Computed values

Compound & Space group & Functional & Result \\
\hline
EuMgF4 & #36 & r²SCAN & average volume per atom 13 A^3/atom \\
LiCuMnS2 & #43 & r²SCAN & net magnetization 0.0 Bohr magnetons per atom \\
KSb4F13 & I4/m & r²SCAN+D3 & heat of formation -2.5 eV per atom \\
Bi2NiFeO6 & #7 & r²SCAN+U & maximum altermagnetic splitting ΔE_max 0.15 eV; mean altermagnetic spin-splitting energy ⟨ΔE⟩ 0.031 eV; energy of the lowest non-altermagnetic order relative to the lowest altermagnetic order 3.0 meV per magnetic atom \\